Computed values

Al7BN8 (Cm), Pt on B's site, an ordered alloy by r2SCAN with HSE06 band edges -> lowest stable charge state -3 e
hexagonal La2O3 (P-3m1), Cu on La's site by r2SCAN with HSE06 band edges (remark: a charge may not be stable; a lower state may be missing; a further charge may be stable; this method missed its lab check) -> lowest stable charge state -4 e
β-Si3N4, point defect P_{Si} by HSE (remark: a charge may not be stable; the carriers may be the host's own; this method missed its lab check) -> lowest stable charge state -5 e